## bare W(110), reaction HfCl4 → HfCl3* + Cl* at a full inhibitor layer of (tert-butyl)(dimethylamino)dimethylsilane (bound by SiMe2(tBu)(NMe2) → SiC8H20N* + ½ H2; 2.0 per nm²), 1.48 nm² cell, gas at 10 Pa
transition-state theory on r2SCAN+rVV10 results
remark: not checked against measurements; from a constrained structure, not a true saddle; the inhibitors move aside, over an unknown barrier; the top may be a constrained point on the way into the layer; with estimated vibrations
Arrhenius activation energy for reaction from the adsorbed state (250 °C): 1.57 eV
log10 of the prefactor of the reaction from the adsorbed state in s⁻¹ at 250 °C: 12.1
log k (base 10, k in s⁻¹) for the surface reaction from the adsorbed state at 250 °C: -3.1
log10(k_rev/s⁻¹) at 250 °C: -9.0
log10 of the reaction probability at 250 °C: -16.0

## bare TiN(100), reaction Mo(CO)6 → Mo(CO)5* + CO* at a full inhibitor layer of hexafluoroacetylacetone (enol) (bound by Hhfac → C5HO2F6* + ½ H2; 2.8 per nm²), 1.78 nm² cell, gas at 10 Pa
transition-state theory on r2SCAN+rVV10 results
remark: not checked against measurements; from a constrained structure, not a true saddle; its electronic state is in doubt; with estimated vibrations
log10 of the prefactor of the reaction from the adsorbed state in s⁻¹ at 250 °C: 10.6
log k (base 10, k in s⁻¹) for the surface reaction from the adsorbed state at 250 °C: -34.4

## amorphous HfO2 with 6.7×10¹⁴ OH/cm², reaction [CH3S]* + HfCl4 → Cl* + [CH3S]HfCl3 at a full inhibitor layer of methanethiol (bound by MeSH + OH* → CH3S* + H2O; 3.3 per nm²), less one molecule per cell,, 1.19 nm² cell, gas at 10 Pa
transition-state theory on HSE06-D3(BJ)//r2SCAN+rVV10 results
remark: not checked against measurements; from a constrained structure, not a true saddle; in the adsorbed product the ligand only bridges to the surface; one patch of a glass that a learned potential made; the true top may be higher; with estimated vibrations
log10 of the net rate per site in s⁻¹ at 150 °C, ignoring competing reactions: -2.1
log10 of the net rate per site in s⁻¹ at 250 °C, ignoring competing reactions: -0.1
log10 of the net rate per site in s⁻¹ at 350 °C, ignoring competing reactions: 3.0

## (101)-oriented α-cristobalite SiO2 with single ≡Si–OH groups at a surface concentration of 4.9 nm⁻², bis(ethylbenzene)molybdenum adsorbed, 1.63 nm² cell, gas at 10 Pa
transition-state theory on optB88-vdW//r2SCAN+rVV10 results
remark: not checked against measurements
common logarithm of the fraction of sites occupied by the intact molecule at equilibrium at 250 °C, disregarding reactions: -3.5